DFT results

Calculations on yttrium on the silicon site in ordered Ge0.25Si0.75 [P-4m2, tetragonal] (ordered alloy, Wyckoff 2g, site coordination 2 Si + 2 Ge, d_avg = 2.38 Å) with DD-RSH-CAM (remark: this method missed its lab check) yield a highest stable charge of 1 e and a lowest stable charge of -1 e.
Calculations on scandium on the hafnium site in ordered Hf0.5Zr0.5O2 [Cmmm, orthorhombic] with HSE06 (remark: a lower state may be missing; a further charge may be stable; not checked against measurements) yield a highest stable charge of 1 e and a lowest stable charge of -1 e.
Calculations on Pt on Si's site in Si2ON2 [Cmc21] with HSE06 yield a highest stable charge of 1 e and a lowest stable charge of -4 e.
With DD-RSH-CAM, we obtain for zinc in an interstitial position in paratellurite (tellurium dioxide) (remark: a further charge may be stable; a lower state may be missing; this method missed its lab check) a highest stable charge of 2 e and a lowest stable charge of 0.00 e.
With DD-RSH-CAM, we obtain for tungsten on the boron site in zinc-blende boron nitride a highest stable charge of 3 e and a lowest stable charge of -1 e.
Calculations on interstitial Ru in wurtzite CdSe [P63mc] with DD-RSH-CAM (remark: a lower state may be missing; a charge may not be stable; a further charge may be stable; this method missed its lab check) yield a highest stable charge of 3 e.
With DD-RSH-CAM, we obtain for chlorine in an interstitial position in wurtzite cadmium sulphide (remark: a lower state may be missing; this method missed its lab check) a highest stable charge of 1 e and a lowest stable charge of -1 e.
With HSE06, we obtain for rhodium on the zirconium site in monoclinic zirconium dioxide [P21/c, monoclinic] (remark: the carriers may be the host's own; a charge may not be stable) a highest stable charge of 3 e.
Calculations on chlorine in an interstitial position in 2H-molybdenum diselenide with r²SCAN+rVV10 with HSE06 band edges (remark: a lower state may be missing) yield a highest stable charge of 1 e and a lowest stable charge of -1 e.
With HSE06, we obtain for Hf on Sb's site in rhombohedral Sb2Te3 [R-3m] (remark: a further charge may be stable; this method missed its lab check) a highest stable charge of 1 e and a lowest stable charge of 0.00 e.
With DD-RSH-CAM, we obtain for silver in an interstitial position in diamond cubic silicon [Fd-3m, cubic] (remark: a lower state may be missing; this method missed its lab check) a highest stable charge of 1 e and a lowest stable charge of 0.00 e.
Calculations on palladium on the tin site in rutile tin dioxide [P42/mnm, tetragonal] with HSE06 yield a highest stable charge of 1 e.